{"formula": "CaVSi", "sg": "No. 129", "xc": "MACE-MPA-0 (machine-learned potential)", "formation energy [eV per atom]": -0.34}